Compound; Symmetry; Method; Formation enthalpy [eV atom⁻¹]
TaNb2; Fd-3m; PBEsol; 0.1
InBP2; R-3m; r2SCAN; 0.5